DFT results

1. BaLa4Cu5O12 (space group P4/m): r²SCAN distance between the nearest copper and oxygen atoms 1.90 Å, distance between the nearest lanthanum and oxygen atoms 2.43 Å, distance between the nearest barium and oxygen atoms 2.93 Å
2. Sr2Co3O8 (space group P-1): r2SCAN+U average net Bader charge per Sr atom 1.64 e, average net Bader charge per Co atom 1.66 e, average net Bader charge per O atom -1.03 e
3. Rb2K3TcO6 (space group C2/m): r²SCAN distance between the nearest technetium and oxygen atoms 1.89 Å, distance between the nearest potassium and oxygen atoms 2.59 Å, distance between the nearest rubidium and oxygen atoms 2.71 Å
4. KCrMo2O8 (space group P-3m1): r2SCAN+U shifted to the HSE06 gap RI (long-wavelength limit) 1.92, high-frequency dielectric constant ε∞ 3.71, real refractive index (589 nm) 1.98, birefringence Δn at long wavelengths 0.004, 589 nm birefringence 0.005, reciprocal dispersive power 25
5. Ba3Fe2O8 (space group C2/m): r2SCAN+U conduction-band effective mass at 2° from the c axis 1.1 m_e, electron effective mass along [010] 1.3 m_e, mn* at 2° to the bc-plane normal 6.0 m_e
6. Ba6Sr3Zn (space group P21/m): r²SCAN calculated band-gap energy 0.00 eV
7. MnPdAu2 (space group P4/mmm): r²SCAN imaginary dielectric function ε2 (interband only) at 0.5 eV 31, imaginary dielectric function ε2 (interband only) at 0.75 eV 25, imaginary dielectric function ε2 (interband only) at 1 eV 22, imaginary dielectric function ε2 (interband only) at 1.25 eV 20, imaginary dielectric function ε2 (interband only) at 1.5 eV 23, imaginary dielectric function ε2 (interband only) at 2 eV 17
8. KAuC2 (space group P4/mmm): r²SCAN formation energy relative to the convex hull 310 meV/atom, energy of cohesion 4.75 eV/atom, crystal density 4.60 g/cm^3, ΔHf (incl. SOC) 0.123 eV/atom
9. Sr2Ag2Sn (space group C2/c): r²SCAN DOS at the Fermi level 0.16 per eV per atom
10. BaYF5 (space group C2/c): r²SCAN elastic stiffness C46 9.2 GPa
11. W3BC (space group Cmcm): r²SCAN elastic stiffness C44 122 GPa, elastic stiffness C55 188 GPa, elastic stiffness C66 230 GPa
12. HfNb11 (space group Cmmm): r²SCAN small-sphere absorption in water over the 400–700 nm range 14 μm²/μm³, small-sphere absorption in water over the 700–1350 nm range 3.8 μm²/μm³
13. CoGa2TeO6 (space group C2/c): r2SCAN+U Bader volume averaged over Co sites 9.6 Å3, Bader volume averaged over Ga sites 8.7 Å3, Bader volume averaged over Te sites 14.8 Å3, Bader volume averaged over O sites 13.2 Å3
14. YAsS4 (space group P-1): r2SCAN with spin–orbit coupling r2SCAN+SOC band gap 1.70 eV
15. ZrTi4Ir5 (space group P4/mmm): r²SCAN average imaginary part of the interband relative permittivity (800–2500 nm) 30
16. CsRb2Cu3As2 (space group R-3m): r2SCAN+rVV10 shifted to the HSE06 gap refractive index for 589 nm light polarised normal to the c axis 3.34, real part of the refractive index for E ∥ c at 589 nm 2.93
17. Ba2MnZn2As2O2 (space group I4/mmm): r²SCAN elastic stiffness C11 138 GPa, elastic stiffness C12 66.5 GPa, elastic stiffness C13 39.0 GPa, elastic stiffness C33 80.5 GPa, elastic stiffness C44 47.5 GPa, elastic stiffness C66 58.2 GPa
18. Sr2Pd3AgGa4 (space group P-4m2): r²SCAN small-sphere absorption in water over the 400–700 nm range 35 μm²/μm³, small-sphere absorption in water over the 700–1350 nm range 3.7 μm²/μm³
19. La3InB (space group Pm-3m): r²SCAN imaginary dielectric function ε2 (interband only) at 3 eV 9.5, imaginary dielectric function ε2 (interband only) at 5 eV 4.6
20. Sr5Pa3O12 (space group P-62m): HSE calculated bandgap Eg for a single spin orientation 5.32 eV
21. NbMoCo (space group Fddd): r²SCAN Vzz(Nb) 7.05 ×10²¹ V/m², asymmetry parameter of the electric field gradient at Nb 0.71, abs(CQ) for Nb 54.5 MHz, highest Nb NQR frequency 8.71 MHz, Vzz(Mo) -5.33 ×10²¹ V/m², asymmetry parameter of the electric field gradient at Mo 0.63
22. NdGa2Al2 (space group I4/mmm): r²SCAN real part of the dielectric function at 633 nm -4.2, Im(ε) at 633 nm 26
23. Ti2Ta2Mo3 (space group C2/m): r²SCAN real part of the dielectric function at 633 nm -2.5, Im(ε) at 633 nm 23
24. Y6Ag5Au (space group Cmmm): r²SCAN imaginary dielectric function ε2 (interband only) at 0.5 eV 60, imaginary dielectric function ε2 (interband only) at 0.75 eV 53, imaginary dielectric function ε2 (interband only) at 1 eV 23, imaginary dielectric function ε2 (interband only) at 1.25 eV 9.9, imaginary dielectric function ε2 (interband only) at 1.5 eV 6.5, imaginary dielectric function ε2 (interband only) at 2 eV 5.8
25. La2Fe3Sn5 (space group C2/m): r²SCAN DOS at the Fermi level 0.43 per eV per atom
26. C18H13Cl2N3OS (space group P-1): HSE calculated band-gap energy 3.65 eV
27. Y4CoIn3 (space group P4/mmm): r²SCAN net spin moment 0.08 μB per atom
28. Ag2ZnSiO4 (space group Pc): HSE calculated band-gap energy 2.24 eV
29. La4GeSi3 (space group Cm): r²SCAN formation energy from the elements -0.84 eV/atom
30. MgGa6Sn (space group Amm2): r²SCAN formation energy from the elements 0.09 eV/atom
31. Ni3Pt (space group Cmcm): r²SCAN Drude plasma frequency 5.31 eV, RMS Fermi velocity 3.49 ×10⁵ m/s, bulk resistivity × electron mean free path 7.82 ×10⁻¹⁶ Ω m², minimum plasma energy ħω_p 5.23 eV, ωp,max 5.39 eV, product of bulk resistivity and mean free path (ρ0λ) along the optimal axis 7.55 ×10⁻¹⁶ Ω m²
32. YCo2Ge4 (space group Pnma): r²SCAN distance between the nearest cobalt and germanium atoms 2.38 Å, distance between the nearest yttrium and germanium atoms 2.86 Å